Computed values

MnNi3Cu4 (C2/m)
functional: r2SCAN meta-GGA
Mn 3d orbital occupancy per atom: 5.6
occupied Mn 3d band center relative to the Fermi level: -3.07 eV
Ni 3d orbital occupancy per atom: 8.9
occupied Ni 3d band center relative to the Fermi level: -1.58 eV
Cu 3d orbital occupancy per atom: 9.8
occupied Cu 3d band center relative to the Fermi level: -2.93 eV

FeCuLa₂O₆ (R3̄, No. 148)
functional: r2SCAN+U
dNN(Fe–O): 1.97 angstrom
dNN(Cu–O): 1.99 angstrom
dNN(La–O): 2.43 angstrom

PdNiHf (Amm2, No. 38)
functional: r2SCAN meta-GGA
absorptive part of the interband relative permittivity at 0.5 eV: 43
absorptive part of the interband relative permittivity at 0.75 eV: 29
absorptive part of the interband relative permittivity at 1 eV: 22
absorptive part of the interband relative permittivity at 1.25 eV: 21
absorptive part of the interband relative permittivity at 1.5 eV: 25
absorptive part of the interband relative permittivity at 2 eV: 20

Mn₂CdTl₃F₉ (P3̄m1, No. 164)
functional: r2SCAN+U
volume: 16 Å³ per atom

CsCl-type PdZr
functional: r2SCAN meta-GGA
dip position in the reflection spectrum: 460 nm
minimum reflectance of the dip: 22 %

Fr2CaZn3F12 (R-3m)
functional: r2SCAN meta-GGA
density of states at the Fermi level with spin-orbit coupling: 0.28 per eV per atom

Y4GeSe3 (I4/mmm)
functional: r2SCAN meta-GGA
dNN(Y–Ge): 2.82 angstrom
dNN(Y–Se): 2.89 angstrom

RhSbS (P2₁3, No. 198)
functional: r2SCAN meta-GGA
⟨V_Bader⟩(Rh): 16.9 Å³
⟨V_Bader⟩(Sb): 20.1 Å³
⟨V_Bader⟩(S): 18.9 Å³

V₂UO₆ (P4₂/mnm, No. 136)
functional: HSE06 hybrid DFT
magnitude of the largest V magnetic moment within atomic spheres: 1.50 μB
magnitude of the largest U magnetic moment within atomic spheres: 0.21 μB

LaBaF₅ (C2/c, No. 15)
functional: r2SCAN meta-GGA
volume: 17 Å³ per atom

Rh₄Sr₃As₄ (I4̄3m, No. 217)
functional: r2SCAN meta-GGA
As-site Vzz: -8.22 ×10²¹ V/m²
asymmetry parameter of the electric field gradient at As: 0.00
As quadrupolar coupling constant CQ (absolute value): 61.8 MHz
maximum arsenic nuclear quadrupole resonance (NQR) frequency: 30.9 MHz

In₄Y₃La₂ (P2₁/c, No. 14)
functional: r2SCAN meta-GGA
orbital-resolved DOS at EF for La 5d (eV⁻¹ per La atom): 0.70
orbital-resolved DOS at EF for La 4f (eV⁻¹ per La atom): 0.070
orbital-resolved DOS at EF for Y 4d (eV⁻¹ per Y atom): 0.60
orbital-resolved DOS at EF for In 5s (eV⁻¹ per In atom): 0.011
orbital-resolved DOS at EF for In 5p (eV⁻¹ per In atom): 0.50

C12H11Cl2N5O2 (P-1)
functional: r2SCAN+rVV10
calculated energy gap: 3.0 eV

GaTl₅S₄ (Pmmn, No. 59)
functional: r2SCAN+rVV10
mean Bader charge on thallium atoms: 0.53 e
mean Bader charge on gallium atoms: 1.28 e
mean Bader charge on sulfur atoms: -0.98 e

Ga₂IrCo (P4/mmm, No. 123)
functional: r2SCAN meta-GGA
calculated energy gap: 0.0 eV

YCe₂Tl₃Se₆ (C2/m, No. 12)
functional: r2SCAN+rVV10
mh* (∥ b): 50 mₑ

AgCu2F4 (C2/c)
functional: r2SCAN+U
mean Bader charge on silver atoms: 0.81 e
mean Bader charge on copper atoms: 1.07 e
mean Bader charge on fluorine atoms: -0.74 e

Al₂Cu₂TeS₃ (C2, No. 5)
functional: r2SCAN meta-GGA
mh at 25° to the (001) plane normal: 0.46 mₑ
mh* (∥ b): 1.2 mₑ
hole effective mass at 25° from the a axis: 3.0 mₑ

Ca3Pd2Ge4 (C2/m)
functional: r2SCAN meta-GGA
unscreened Drude plasma frequency ħω_p: 3.32 eV
smallest principal value of unscreened ħω_p: 2.37 eV
position of the lowest plasmon resonance: 13.84 eV
percentage of solar radiation absorbed by an opaque slab: 47 %
light transmittance τv of a 10 nm layer: 34 %
width of the photon-energy range with hyperbolic dispersion: 0.00 eV

silver aluminium selenide (R3̄m, No. 166)
functional: r2SCAN meta-GGA
formation energy relative to the convex hull: 104 meV per atom
energy of cohesion: 3.52 eV/atom
ρ_calc: 5.24 g/cm³
experiment: AgAlSe2 (chalcopyrite, I-42d): density = 4.99 g/cm³ (298 K)

PaTiO4 (P2/c)
functional: HSE06 hybrid DFT
calculated direct band gap: 1.48 eV
calculated Eg^SOC: 1.40 eV

Ra2NpN3 (Cmme)
functional: r2SCAN meta-GGA
formation energy from the elements: -1.0 eV/atom

ZrHfCa₂P₄ (P2/m, No. 10)
functional: r2SCAN meta-GGA
DOS(EF): 0.11 per eV per atom

AuCuTe₂Se₂ (P2/c, No. 13)
functional: r2SCAN meta-GGA
Se-site Vzz: -34.3 ×10²¹ V/m²
asymmetry parameter of the electric field gradient at Se: 0.55